First-principles data

When InGaZnO4 in the R3m structure with 25% Zr occupancy of the Zn positions (dopant density 3.1×10²¹ cm⁻³) (crystal with separate Ga and Zn layers, neutral dopants in a periodic supercell, undoped r2SCAN lattice parameters, without SOC) is calculated with HSE06 on r²SCAN geometries (remark: not checked against measurements; the Fermi level is uncertain), the Fermi level above the conduction band edge is 2.736 eV. When Ge (Fd-3m) doped with 1.56 at.% substitutional As (6.8×10²⁰ cm⁻³) (neutral dopants in a periodic supercell, undoped r2SCAN lattice parameters, without SOC, CBM taken at L) is calculated with r²SCAN (remark: not checked against measurements), the Fermi level above the conduction band edge (undoped host with as many electrons in rigid bands) is 0.409 eV and the density of states at the Fermi level (undoped host with as many electrons in rigid bands) is 4.4e+21 per eV per cm³. We ran HSE06 on r²SCAN geometries on the P42/mnm phase of SnO2 containing 1.7×10²¹ chlorine atoms per cm³ in place of 3.12% of its oxygen atoms (periodic doping, neutral dopants in a C2v configuration, cell held at the pristine r2SCAN size and shape, no spin-orbit interaction) (remark: not checked against measurements; another form is close in energy, and other methods may prefer it) and found that its Fermi level above the conduction band edge (undoped host with as many electrons in jellium) is 1.672 eV. We ran LAK on r²SCAN geometries on 3C-SiC (F-43m) at a substitutional P doping level of 7.6×10²⁰/cm³ (1.56% of C sites) (periodically repeated neutral dopants, lattice constants fixed at the undoped r2SCAN values, no SOC) (remark: not checked against measurements) and found that its Fermi level above the conduction band edge is 0.385 eV. When monoclinic β-Ga2O3 (C2/m) with 2.5% of the Ga atoms replaced by W (9.5×10²⁰ cm⁻³) (ordered neutral dopants, site CN = 6 (O neighbors), undoped-host lattice (r2SCAN), w/o SOC) is calculated with LAK on r²SCAN geometries (remark: not checked against measurements; dopant states pin the Fermi level, so the carrier count is an estimate), the Fermi level above the conduction band edge is 0.147 eV. When Te-doped Si3Ge (P-4m2, 1.5×10²¹ cm⁻³, 12.5% of Ge sites substituted) (periodically doped ordered alloy, neutral impurities, r2SCAN cell parameters from before doping, excluding SOC) is calculated with HSE06 on r²SCAN geometries (remark: not checked against measurements; the sampled k-points may miss some valleys), the Fermi level above the conduction band edge (undoped host with as many electrons in jellium) is 0.746 eV. We ran r²SCAN on the P42/mnm phase of SnO2 containing 1.1×10²¹ tantalum atoms per cm³ in place of 4.17% of its tin atoms (periodically repeated neutral dopants, lattice constants fixed at the undoped r2SCAN values, no SOC) (remark: not checked against measurements) and found that its Fermi level above the conduction band edge (undoped host with as many electrons in rigid bands) is 1.293 eV and its density of states at the Fermi level (undoped host with as many electrons in rigid bands) is 1.8e+21 per eV per cm³. When InGaZnO4 (R3m) with Nb on 6.25% of the Ga sites (7.7×10²⁰ cm⁻³) (crystal with Ga and Zn in separate layers, periodic array of neutral dopants, at the undoped r2SCAN lattice, site symmetry m, no spin-orbit coupling) is calculated with LAK on r²SCAN geometries (remark: not checked against measurements; another form is close in energy, and other methods may prefer it), the Fermi level above the conduction band edge is 0.942 eV.